1. (11-21)-oriented Zn2Ga2O5 surface (space group P6_3/mmc, #194): DFT (r2SCAN) surface energy 1.18 J/m2
2. HoVO3 (space group Pnma): r²SCAN+rVV10 formation energy -3.40 eV atom⁻¹
3. enargite-type copper(I) tetrathiophosphate: DD-r²SCANH with spin-orbit coupling theoretical bandgap energy 2.17 eV
4. Sc2VAl3 (space group R-3m): DFT (r2SCAN) volume per atom 18.2 A^3/atom
5. Pa2PtAl3 (space group P63/mmc): DFT (r2SCAN) K_0 127 GPa
6. (001)-oriented CaMnC surface (space group P4/nmm, #129): RPBE DFT-RPBE adsorption energy E_ad of molecularly adsorbed N2 -0.50 eV
7. In5Bi2Sb (space group Fmmm), no spin: r²SCAN+rVV10 volume per atom 27.9 A^3/atom
8. C40 TaSi2 (space group P6422), (11-20) surface: DFT (r2SCAN) electron work function 4.29 eV [observed: TaSi2 (P6222): work function = 4.71 eV (298 K)]
9. Ba2CuZn (space group Amm2, #38): DFT (r2SCAN) mass density 4.55 g/cc, energy relative to competing phases 55 meV per atom, atomisation energy per atom 2.43 eV atom⁻¹, density of states at the Fermi energy 0.81 per eV per atom
10. (111)-oriented Mg8Pt4B surface (space group Fd-3m, #227): DFT (r2SCAN) r²SCAN adsorption energy E_ads of molecularly adsorbed N2 -0.24 eV
11. (301)-oriented Ta11Pt4 surface (space group P4_2/mnm, #136): DFT (r2SCAN) surface energy 2.85 J/m2
12. TiWAl6 (space group P4/mmm): DFT (r2SCAN) volume per atom 15.1 A^3/atom